First-principles data

formula; space group; system; method; remark; result
CsAcSSe; R3m, rhombohedral; (11-20) facet, film thickness 6.7 Å; sX-LDA; doubtful: it includes the strain energy of another functional's geometry; surface energy 0.7 J m-2
Y3Pt2PdIn2Sn; Amm2, orthorhombic; (010) facet, film thickness 19.9 Å; mBEEF; doubtful: it includes the strain energy of another functional's geometry; surface energy 1.5 J m-2
Sb2Se; P-3m1; neutral Sb-on-Se antisite (6-fold site), 36-atom cell, Sb-rich; r2SCAN+rVV10; doubtful: it includes the strain energy of another functional's geometry; energy of formation 0.4 eV
K2SCl4Br2; I4/m, tetragonal; -; r2SCAN meta-GGA; -; V/N 27 A^3/atom
Ta2NiAl3; P6_3/mmc, hexagonal; (10-10) facet, film thickness 13.2 Å; r2SCAN meta-GGA; -; density of states within about 0.2 eV of the Fermi energy 0.526 states/eV per atom
Rh; R-3m, rhombohedral; (0001) facet, film thickness 13.1 Å; r2SCAN meta-GGA; -; surface energy 2.1 J m-2
MgSc2Hf; R-3m, rhombohedral; -; r2SCAN meta-GGA; -; calculated energy gap 0.0 eV
HgBiAs; R3m; (11-20) surface, 10.0 Å film; HSE06 hybrid DFT; doubtful: this k-mesh is coarse for a metal; IP 4.4 eV
BaPd6Ge4; P-6m2; neutral Ge vacancy (10-fold site), 33-atom cell; r2SCAN+SOC; -; density of states within about 0.4 eV of the Fermi energy 0.402 states/eV per atom
CsC2N5; C2/c, monoclinic; point defect Ge_C (2-fold site), 1/8 substitution; AM05; doubtful: it includes the strain energy of another functional's geometry; energy of substitution 2.7 eV
La2YRhPd2Sn3; Amm2, orthorhombic; (010) facet, film thickness 19.6 Å; optB86b-vdW; -; calculated energy gap 0.0 eV
MgCd2Se3; Imm2, orthorhombic; (010) facet, film thickness 12.8 Å; PET-OMat-S (machine-learned potential); -; surface energy 0.3 J m-2
MgCd3S3Se; Cm, monoclinic; -; HSE06 hybrid DFT; -; V/N 26 A^3/atom
YSc2Al; P4mm; (110) surface, 11.7 Å film; HSE06 hybrid DFT; -; density of states within about 0.2 eV of the Fermi energy 0.884 states/eV per atom
ScNbPd6; P4/mmm, tetragonal; -; r2SCAN meta-GGA; -; density of states within about 0.4 eV of the Fermi energy 0.447 states/eV per atom
In2Al3P3S3; Pmm2, orthorhombic; -; r2SCAN meta-GGA; -; elastic Debye temperature θD 332.2 K
LaCoNiAs2; Cmme; Ga substituting for As (4-fold site), 1 in 12; PET-MAD-S 1.6 (machine-learned potential); -; energy of substitution 0.9 eV
TiTa3Mo4; P4/mmm, tetragonal; neutral point defect V_Ta (site 1 of 3), supercell of 32 atoms; HSE06 hybrid DFT; -; density of states within about 0.4 eV of the Fermi energy 0.749 states/eV per atom
AgGa2Al3; C2/m, monoclinic; (010) facet, film thickness 13.0 Å; r2SCAN meta-GGA; -; surface energy 0.8 J m-2
MgBiS2Br; C2/m, monoclinic; (100) facet, film thickness 6.3 Å; DFT (PBEsol); -; calculated energy gap 1.2 eV
Y4ScSe7; Cm, monoclinic; neutral point defect Sc_Y (site 3 of 4), supercell of 36 atoms; vdW-DF2; -; density of states within about 0.4 eV of the Fermi energy 0.308 states/eV per atom
Rb5Co2O4; P-1, triclinic; point defect Ir_Co (3-fold site), 1/8 substitution; r2SCAN+rVV10; -; "total spin moment per cell 18 Bohr magnetons; highest spin moment of any atom 2.350 Bohr magnetons"
EuHgPb; P63mc; (10-10) surface, 12.9 Å film; HSE06 hybrid DFT; -; "spin polarization near the Fermi level 41.29 %; highest spin moment of any atom 7.051 Bohr magnetons"
Rb2Ag2HfS4; C222, orthorhombic; -; DFT-LDA; -; "calculated widest band gap in the vicinity of the Fermi level 1.630 eV; calculated occupied-unoccupied gap 1.630 eV"
Ta2GaC MAX phase; -; point defect Ge_C, 1/8 substitution; r2SCAN+SOC; -; density of states within about 0.4 eV of the Fermi energy 0.385 states/eV per atom
scheelite-type SrMoO4; I4_1/a, tetragonal; point defect Rh_Mo, doped with 25% rhodium; r2SCAN meta-GGA; -; "total spin moment per cell 1 Bohr magnetons; highest spin moment of any atom 0.382 Bohr magnetons"
RuNi3Cu2; P3m1, trigonal; (11-20) facet, film thickness 5.1 Å; HSE06 hybrid DFT; -; "density of states within about 0.2 eV of the Fermi energy 0.315 states/eV per atom; spin polarization near the Fermi level -0.28 %; highest spin moment of any atom 1.664 Bohr magnetons"
AuCu2Zn; Pmmm, orthorhombic; -; SG4; -; density of states within about 0.4 eV of the Fermi energy 0.289 states/eV per atom
Mg3HfZr12; P4/mmm, tetragonal; neutral point defect Hf_i, 32-site supercell, all Δμ = 0 relative to the elemental phases; optB86b-vdW; doubtful: it includes the strain energy of another functional's geometry; energy of formation 3.7 eV
SiO2; Pnnm; N substituting for O (site 1 of 3), 3.12% N; TASK; -; "total spin moment per cell 1 Bohr magnetons; highest spin moment of any atom 0.614 Bohr magnetons"
Zn7S2Te5; R3m, rhombohedral; neutral point defect V_S (site 2 of 2), 42-site supercell, all Δμ = 0 relative to the elemental phases; BEEF-vdW; doubtful: it includes the strain energy of another functional's geometry; energy of formation 3.0 eV
Fe3Ni8; C2/m; (001) surface, 8.6 Å film; DFT (PBEsol); -; E_vac − EF 4.5 eV